DFT results

According to HSE06 hybrid DFT, Fe3Mn2Pt4Cu3 [P2/m, no. 10] (remark: doubtful: it includes the strain energy of another functional's geometry) has a ΔH_f of -0.29 eV atom⁻¹.

According to PBEsol0, Be4Zn2Se5Te [P3m1, no. 156] (+1% biaxial strain in (0001), no Poisson relaxation) has a calculated band gap of 3.43 eV.